According to OFR2, Bi2 Ca1 In2 Sn1 (Pmc2$_{1}$) has a density of states within about 0.4 eV of the Fermi level of 0.433 states/eV per atom. According to HISS, a neutral Ti-on-vanadium antisite (Ti$_{\mathrm{V}}$) in a sheet of Se6 Ti1 V2 (supercell of 27 atoms) (remark: doubtful) has a net spin moment of the cell of 6.998 μB. At the DFT-PBEsol level, S replacing Cl (SCl) in Cl2 H4 Mn1 O2 (C2/m) (1 in every 8 substituted) (remark: not the ground state; doubtful: the cell isn't fully relaxed) shows a substitution energy of 1.6 eV. At the DFT-HSE06 level, the (010) surface of MgCdSe2 (Cm) (4.3 Å film) shows a surface energy of 0.3 J/m2. At the MACE-MPA-0 (machine-learned potential) level, a neutral vacancy on the Sb sublattice (VSb) (site 1 of 3) in ordered AlP$_{0.4}$Sb$_{0.6}$ (R3m) (vs. pure elements, 70 atoms/cell) shows a formation energy of 2.2 eV. According to DFT-PBEsol, C1 La6 Sb2(1 1 1) surface (Fm$\bar{3}$m) (d$_{slab}$ = 5.8 Å) has a density of states within about 0.2 eV of the Fermi level of 1.690 states/eV per atom. At the DFT-r2SCAN level, Ba2 In1 Zn6 (P$\bar{3}$m1) shows a density of 6.264 g/cm³, a mean distance to the nearest neighbour of 2.816 Å, a lattice constant a of 6.181 Å, a lattice constant c of 6.264 Å and a mean distance from Ba to its 18 nearest neighbours of 3.586 Å. At the HSE12 level, Cu replacing Ir (CuIr) in Ir2 Y5 (P$\bar{1}$) (1 in every 8 substituted) shows a density of states within about 0.4 eV of the Fermi level of 0.754 states/eV per atom. At the SevenNet-0 (machine-learned potential) level, AlB2-type vanadium diboride(10$\bar{1}$1) surface (P6/mmm) (d$_{slab}$ = 11.7 Å) shows a surface energy of 2.0 J/m2. At the DFT-r2SCAN level, Ir3 Pt3 Rh2 (C222) shows a bulk modulus of 315 GPa. According to r²SCAN+SOC, the (010) surface of SrZn2F6 (C2/m) (8.0 Å film) has a surface energy of 0.5 J/m2. According to DFT (LDA), a sheet of Sb4S2SeTe3 (Cm) (2 layers) (remark: doubtful) has an electron affinity of 5.9 eV. According to DFT-HSE06, Ag1 Ba1 Cu1 Sb2(1 0 0) surface (P4/nmm) (d$_{slab}$ = 9.4 Å) has a density of states within about 0.2 eV of the Fermi level of 0.373 states/eV per atom. According to DFT-PBEsol, the (1 0 1) facet of cobalt digermanide (CoGe$_{2}$) (I4/mcm) (d$_{slab}$ = 7.5 Å) has a surface energy of 1.2 J/m2. According to DFT-r2SCAN, neutral O in an interstitial position (O$_{\mathrm{i}}$) in N1 Sc1 Zn1 Zr2 (P4/mmm) (vs. pure elements, 30 atoms/cell) has a formation energy of -4.4 eV. At the DFT-HSE06 level, ordered Na$_{0.5}$Li$_{0.5}$BeAs (P$\bar{3}$m1) shows a formation energy of -0.5 eV/atom.